crystal	space group	system	functional	remark	result
a regular O atom (as a self-trapping site) near the interface of amorphous Al2O3 on amorphous InGa3Zn2O8	-	1.9 Å into the amorphous Al2O3 from interface 2, at a site bonded to 2 Al	HSE06 hybrid DFT	one site in one model; the glass itself may hold the carrier; this method missed its lab check; includes rebonding	configuration-coordinate difference ΔQ between the +2 and +1 charge states 4.7 amu^½ Å
indium phosphide (InP)	-	Pd-for-In substitution (Pd_{In}), overall spin moment 2 μB when the defect charge is -1, 1 μB when it is -2	HSE06 hybrid DFT	the spin is unsure	configuration-coordinate difference ΔQ between the q = -1 and q = -2 equilibrium geometries 2.97 amu^½ Å; largest shift in atomic position between the relaxed -1 and -2 charge states 0.11 Å
zinc oxide (ZnO)	-	Mo-for-Zn substitution (Mo_{Zn}), overall spin moment 0 μB when the defect charge is +4, 1 μB when it is +3	r2SCAN meta-GGA	an unsure charge correction; one charge would lose its carrier to a band	configuration-coordinate difference ΔQ between the q = +4 and q = +3 equilibrium geometries 3.19 amu^½ Å; largest shift in atomic position between the relaxed +4 and +3 charge states 0.15 Å
silicon (Si)	-	O–N complex (O_{i}–N_{Si}), overall spin moment 0 μB when the defect charge is +1, 1 μB when it is 0	HSE06 hybrid DFT	-	configuration-coordinate difference ΔQ between the q = +1 and q = 0 equilibrium geometries 4.94 amu^½ Å; largest shift in atomic position between the relaxed +1 and 0 charge states 0.61 Å
sapphire (alumina)	-	W at an interstitial site (W_{i}), net magnetization 1 μB (q = +3), 2 μB (q = +2), metastable geometry for q = +3	r2SCAN meta-GGA	one charge is never the lowest (negative U); the same atoms are lower as another defect	configuration-coordinate difference ΔQ between the q = +3 and q = +2 equilibrium geometries 0.95 amu^½ Å; largest shift in atomic position between the relaxed +3 and +2 charge states 0.09 Å
rutile tin dioxide	P4_2/mnm	Pd-for-Sn substitution (Pd_{Sn}), overall spin moment 1 μB when the defect charge is +1, 0 μB when it is 0	DD-r2SCAN	-	configuration-coordinate difference ΔQ between the q = +1 and q = 0 equilibrium geometries 2.71 amu^½ Å; largest shift in atomic position between the relaxed +1 and 0 charge states 0.14 Å
O interstitial (O_i) near the interface, o-Hf0.5Zr0.5O2(100) on a-Al2O3	-	0.6 Å into the orthorhombic Hf0.5Zr0.5O2 from interface 1, bonded to 1 Hf + 1 O + 1 Zr at charge 0, bonded to 2 Al + 1 Hf + 1 Zr at charge -2	HSE06 hybrid DFT	one site in one model; a metastable level; the defect moves or rebonds away from this site; this method missed its lab check; includes rebonding	configuration-coordinate difference ΔQ between the 0 and -1 charge states 11.2 amu^½ Å
wurtzite GaN	P63mc	Cd on Ga's site next to Cd on Ga's site, net spin 2 μB at charge 0 and 1 μB at charge -1	DD-r2SCAN	-	configuration-coordinate difference ΔQ between the q = 0 and q = -1 equilibrium geometries 1.34 amu^½ Å; largest shift in atomic position between the relaxed 0 and -1 charge states 0.07 Å
gallium arsenide (GaAs)	-	H–Mg complex (H_{i}–Mg_{Ga}), net magnetization 1 μB (q = -1), 0 μB (q = -2), metastable geometry for q = -1	HSE06 hybrid DFT	one charge is never the lowest (negative U); the pair isn't bound at some charges; depends on the cell's size	configuration-coordinate difference ΔQ between the q = -1 and q = -2 equilibrium geometries 2.45 amu^½ Å; largest shift in atomic position between the relaxed -1 and -2 charge states 0.14 Å
substitutional zinc (Zn_Hf) near the interface in an amorphous HfO2-on-In3GaZn2O8 stack, both layers amorphous	-	at a depth of 0.1 Å in amorphous In3GaZn2O8 from interface 1, 6-fold coordinated by O	HSE06 hybrid DFT	one site in one model; the glass itself may hold the carrier; involves a charge at which the stack's own anions bond to each other; this method missed its lab check; includes rebonding	configuration-coordinate difference ΔQ between the 0 and -2 charge states 16.1 amu^½ Å
sinoite (disilicon dinitride oxide)	-	Ni-for-Si substitution (Ni_{Si}), overall spin moment 5 μB when the defect charge is +1, 4 μB when it is 0	r2SCAN meta-GGA	the spin is unsure; one charge would lose its carrier to a band	configuration-coordinate difference ΔQ between the q = +1 and q = 0 equilibrium geometries 1.04 amu^½ Å; largest shift in atomic position between the relaxed +1 and 0 charge states 0.09 Å
beta-Si3N4	P63/m	Mg on Si's site next to Ti on Si's site, net spin 1 μB at charge +1 and 0 μB at charge 0	r2SCAN meta-GGA	the spin is unsure; one charge would lose its carrier to a band; depends on the cell's size	configuration-coordinate difference ΔQ between the q = +1 and q = 0 equilibrium geometries 0.38 amu^½ Å; largest shift in atomic position between the relaxed +1 and 0 charge states 0.03 Å
rutile germanium dioxide	P4_2/mnm	Ni-for-Ge substitution (Ni_{Ge}), overall spin moment 1 μB when the defect charge is -1, 2 μB when it is -2	r2SCAN meta-GGA	-	configuration-coordinate difference ΔQ between the q = -1 and q = -2 equilibrium geometries 1.09 amu^½ Å; largest shift in atomic position between the relaxed -1 and -2 charge states 0.10 Å
monoclinic hafnium oxide	-	H–Ba complex (H_{i}–Ba_{Hf}), net magnetization 1 μB (q = 0), 0 μB (q = -1), metastable geometry for q = -1	HSE06 hybrid DFT	one charge is never the lowest (negative U)	configuration-coordinate difference ΔQ between the q = 0 and q = -1 equilibrium geometries 5.01 amu^½ Å; largest shift in atomic position between the relaxed 0 and -1 charge states 0.30 Å
4H-silicon carbide	-	complex formed by a Si monovacancy and a vanadium-for-Si substitution, hexagonal and quasi-cubic Si sites, net spin 0 μB at charge +1 and 1 μB at charge 0, metastable configuration at charge +1	HSE06 hybrid DFT	the same atoms are lower as another defect; the spin is unsure; may be a broken-symmetry spin state	configuration-coordinate difference ΔQ between the q = +1 and q = 0 equilibrium geometries 0.67 amu^½ Å; largest shift in atomic position between the relaxed +1 and 0 charge states 0.10 Å
rhombohedral lanthanum aluminate	R-3c	vanadium-for-Al substitution, overall spin moment 2 μB when the defect charge is 0, 3 μB when it is -1	HSE06 hybrid DFT	-	configuration-coordinate difference ΔQ between the q = 0 and q = -1 equilibrium geometries 1.74 amu^½ Å; largest shift in atomic position between the relaxed 0 and -1 charge states 0.07 Å
bixbyite indium oxide	-	Te-for-O substitution (Te_{O}), net magnetization 0 μB (q = +6), 1 μB (q = +5), metastable geometry for q = +6	HISS	it has rearranged away from the named sites; a lower state was found; one charge is never the lowest (negative U); an unsure charge correction	configuration-coordinate difference ΔQ between the q = +6 and q = +5 equilibrium geometries 7.46 amu^½ Å; largest shift in atomic position between the relaxed +6 and +5 charge states 0.67 Å
monoclinic zirconia	P2_1/c	La-for-Zr substitution (La_{Zr}), overall spin moment 1 μB when the defect charge is 0, 0 μB when it is -1	HISS	the same atoms are lower as another defect	configuration-coordinate difference ΔQ between the q = 0 and q = -1 equilibrium geometries 2.95 amu^½ Å; largest shift in atomic position between the relaxed 0 and -1 charge states 0.29 Å